Q: What does BEEF-vdW give for Ga3Al2BP6 (P3m1)?
A: The K_0 is 85 GPa.

Task: estimate the rigid-ion Morse (force field) result for Al2GeO5 (Cmcm) (remark: doubtful: it relaxed to a cell whose proportions differ from the given one's by over 8%).
Answer: G_Hill 95.60 GPa, Young's modulus (Voigt–Reuss–Hill average) 248.6 GPa, polycrystalline Poisson's ratio ν (Hill average) 0.300, longitudinal wave speed c_L in a polycrystal 8.740 km s⁻¹, polycrystalline transverse sound velocity 4.670 km s⁻¹ and Debye temperature from elastic wave velocities 726.1 K

Q: What does PBEsol give for Sc5Rh (C2/m)?
A: The Debye temperature from elastic wave velocities is 352.0 K.

Task: estimate the SOGGA11-X result for 1T-hafnium disulfide (P-3m1).
Answer: calculated smallest valence-to-conduction band gap at the same k-point 4.552 eV

Task: estimate the MEAM (force field) result for D03 triiron aluminide (remark: without LO-TO splitting).
Answer: highest optical phonon frequency at Γ 339 1/cm

Q: What does PBEsol+DMFT give for Sc4ZrRh (P4/mmm)?
A: The maximum long-time d-shell magnetic moment in the paramagnetic phase is 0.078 μ_B, the maximum instantaneous local moment of a d shell is 1.186 μ_B and the mass enhancement m*/m is 1.015.

Task: estimate the r2SCAN result for CoPt2Sn (P4/mmm) (remark: not the ground state).
Answer: density ρ 15.25 g/cm3, average nearest-neighbor distance ⟨d_NN⟩ 2.794 angstrom, a 3.951 angstrom, unit-cell parameter c 3.962 angstrom and average distance from the Co site to its 12 nearest neighbors 2.796 angstrom

Task: estimate the r²SCAN+D3(BJ)-ATM result for ScGa4N5 (I4/m).
Answer: lowest zone-center optical phonon frequency (negative if imaginary) 61.72 1/cm, average high-frequency dielectric constant 7.793, direction-averaged n(0) 2.792 and birefringence Δn (n_e − n_o) -0.004

Task: estimate the r2SCAN result for YCuSe2 (Pnma).
Answer: density ρ 5.492 g/cm3, average nearest-neighbor distance ⟨d_NN⟩ 2.518 angstrom, a 14.00 angstrom, b 4.103 angstrom, unit-cell parameter c 6.535 angstrom and average distance from the Y site to its 9 nearest neighbors 3.045 angstrom
Measurements on YCuSe2 (trigonal, P-3) find a density of 5.57 g/cm³ (X-ray).

Q: What does PET-OMat-S (machine-learned potential) give for Sc4Ti4Si3Ge (I4mm)?
A: The heat of formation is -0.70 eV atom⁻¹.

Task: estimate the PET-OMAD-S (machine-learned potential) result for ScTaP2 (I41/amd).
Answer: lowest zone-center optical phonon frequency (negative if imaginary) -84.82 1/cm

Q: What does r2SCAN give for LiNbPtZn (F-43m)?
A: The a is 6.151 angstrom, the density ρ is 10.28 g/cm3 and the average nearest-neighbor distance ⟨d_NN⟩ is 2.663 angstrom.

Task: estimate the LDA result for La3ScS (Pm-3m).
Answer: K_0 55 GPa

Task: estimate the r2SCAN result for cubic titanium trialuminide (+0.5% uniaxial strain along [110]).
Answer: calculated bandgap energy 0.00 eV
In the lab, unstrained TiAl3 (phase not stated) shows a band gap of 0 eV (metallic, no gap).

Task: estimate the HSE06 result for stannite-type Cu2HgSnTe4 (+2.25% biaxial strain in the (001) plane).
Answer: calculated bandgap energy 0.32 eV

Q: What does vdW-DF give for HfSnPtSe6 (P312)?
A: The heat of formation is -0.64 eV atom⁻¹.